Crystal	Case	Method	Remark	ΔE, separated reactants → adsorbed products [eV]	Reaction energy to the fully separated products, referenced to the separated reactants [eV]
amorphous HfO2 surface with an OH density of 6.7 nm⁻²	reaction O-[C3H9Si]* + ZrCp(NMe2)3 → O-Zr(C5H5)(NMe2)2* + [C3H9Si]NMe2 (ZrCp(NMe2)3 = (cyclopentadienyl)tris(dimethylamido)zirconium) at a full inhibitor layer of (dimethylamino)trimethylsilane (bound by SiMe3(NMe2) + H* → SiC3H9* + C2H7N; 2.5 per nm²), less one molecule per cell,, simulation cell cross-section 1.19 nm²	r²SCAN+rVV10	not checked against measurements; one patch of a glass that a learned potential made	-1.37	-0.70